HSE06 gives V_O defect in the interface region of a-SiO2 on a-InGaZnO4 (2-coordinated site (all Si) in amorphous SiO2, 4.3 Å away from interface 2) (remark: one site in one model; one charge is only metastable; includes a wider rearrangement of the stack; not converged with the cell's size; this method missed its lab check; includes rebonding) a 1D configuration coordinate offset ΔQ, charge states +2/0 of 24.9 amu^½ Å.

HSE06 predicts that an O vacancy near the interface of amorphous ZrO2 on amorphous Al2O3 (0.9 Å into the amorphous Al2O3 from interface 1, at a site bonded to 2 Al + 1 Zr) (remark: one site in one model; includes a wider rearrangement of the stack; not converged with the cell's size; a lower structure may be missing; this method missed its lab check; includes rebonding) has a 1D configuration coordinate offset ΔQ, charge states +2/0 of 14.5 amu^½ Å.

HSE06 predicts that Hg on Ga's site in InGaZnO4 (space group P2/m) (with its cations ordered, net spin 1 μB at charge 0 and 0 μB at charge -1) has a mass-weighted lattice relaxation ΔQ between the 0 and -1 charge states of 2.23 amu^½ Å and a largest atomic displacement between the 0 and -1 charge states of 0.18 angstrom.

DD-r2SCAN predicts that H_i in GaN (M_tot = 1 μ_B at q = 0, M_tot = 0 μ_B at q = -1) (remark: one charge is never the lowest (negative U)) has a mass-weighted lattice relaxation ΔQ between the 0 and -1 charge states of 2.21 amu^½ Å and a largest atomic displacement between the 0 and -1 charge states of 0.23 angstrom.

HSE06 predicts that Ge_N in β-Si3N4 (N site with Si coordination number 3 and average bond distance 1.73 Å, supercell moment 0 μB for charge +1, 1 μB for charge 0) (remark: one charge is never the lowest (negative U)) has a mass-weighted lattice relaxation ΔQ between the +1 and 0 charge states of 3.81 amu^½ Å and a largest atomic displacement between the +1 and 0 charge states of 0.40 angstrom.

r2SCAN gives Ir on In's site in zinc-blende InP (space group F-43m) (net spin 0 μB at charge +2 and 1 μB at charge +1) a mass-weighted lattice relaxation ΔQ between the +2 and +1 charge states of 2.23 amu^½ Å and a largest atomic displacement between the +2 and +1 charge states of 0.10 angstrom.

HSE06 gives Sn on Ge's site next to interstitial H in diamond-cubic Ge (space group Fd-3m) (net spin 0 μB at charge +1 and 1 μB at charge 0, in a metastable form at charge +1) (remark: one charge is never the lowest (negative U); the pair isn't bound at some charges; one charge would lose its carrier to a band) a mass-weighted lattice relaxation ΔQ between the +1 and 0 charge states of 2.06 amu^½ Å and a largest atomic displacement between the +1 and 0 charge states of 0.14 angstrom.

r2SCAN predicts that V_C–V_C in 4H-SiC (space group P63mc, #186) (both defects at cubic (k) sites of the C sublattice, net magnetic moment 1 μB when the charge is -1 and 0 μB when it is -2) has a mass-weighted lattice relaxation ΔQ between the -1 and -2 charge states of 1.91 amu^½ Å and a largest atomic displacement between the -1 and -2 charge states of 0.24 angstrom.